Computed values

CuAlTi2O6 (copper aluminum titanium oxide) (space group R3), under uniaxial strain of -3% in the [1-100] direction, other dimensions fixed by MACE-MPA-0+D3(BJ) (machine-learned potential) -> frequency of the lowest Γ-point optical mode (negative values denote imaginary frequencies) 89.05 cm⁻¹
NbVO4 (niobium vanadium oxide) (space group Cmmm), under uniaxial strain of +2.25% in the [001] direction, other dimensions fixed by WC -> net magnetic moment μ 0.33 μB/atom
Ge2Si3 (space group C2/m) by LAK -> effective mass of electrons 0.27 m₀
Pb2FeH6 (lead iron hydride) (space group Fm-3m) by revPBE -> computed direct band gap 0.802 eV
AsGaSe2Te (space group R3m) by DFT (LDA) -> DOS(EF) 0.070 states/eV per atom
Ba2AgSb (barium silver antimonide) (space group Fm-3m), +0.5% biaxial strain parallel to (110) by HSE06@PBE -> computed direct band gap 0.943 eV
AgCu3O2 (silver copper oxide) (space group R-3m) by MACE-MPA-0+D3(BJ) (machine-learned potential) -> compression modulus 91 GPa
Co3GePtSi3 (space group R3), +0.75% biaxial strain parallel to (11-20) by DFT (PBE) -> length of lattice vector c 8.155 Å, theoretical density 8.929 g cm⁻³, average nearest-neighbor distance 2.382 Å, minimum first-shell distance around Si 2.363 Å, longest Si bond length in the first coordination shell 3.036 Å, ε⊥ (normal to the (11-20) plane) -0.718 %